First-principles data

the Σ37 (743)[-111] symmetric tilt grain boundary in fcc Al was studied in r2SCAN + Landauer transport (remark: this method missed its lab check), where its areal resistance equals 0.352 fΩ m², its mean reflection coefficient for electrons equals 33.2 % and its area-normalised Landauer conductance, G/A equals 0.9427 ×10¹⁵ S/m².
hexagonal YSi2 (DFT-r2SCAN optimised crystal structure) was studied in HSE (remark: the lattice has imaginary phonons at 295 K in one or more functionals), where its mean Fermi velocity vF equals 8.94 ×10⁵ m/s.
Within RPBE//rev-vdW-DF2, CH3Cl(a) → CH3(a) + Cl(a) on the Ru(0001) facet (remark: not checked against measurements) is found to have a reaction energy at infinite separation of the adsorbed species of -1.55 eV.
Cu on Ti's site in tetragonal SrTiO3 [I4/mcm] (charge -1, spin 1, about C1 symmetry, nucleus: Sr with 12 O at 2.67 to 2.87 Å, 3.34 Å from the atom with the most spin, mean of 6 alike) was studied in DD-PBE0 on HSE06 geometries (remark: some of the distortion may be the host's own), where its nuclear quadrupole coupling constant of ⁸⁷Sr equals -4.62 MHz and its atomic spin population (Voronoi partitioning) equals -0.002 electrons.